Crystal; Space group; Case; Functional; Remark; Binding energy (positive if they attract) [eV]
Cu (copper); Fm-3m, cubic; pair of substitutional aluminum atoms on the Cu sublattice, 2.70 Å pair in a 108-site cell, parent sites 2.53 Å apart, 4 host atoms common to both first shells; PBEsol on rescaled r²SCAN geometries; the same calculation in r2SCAN missed its lab check on indium's pairs in Cu and Ag; -0.191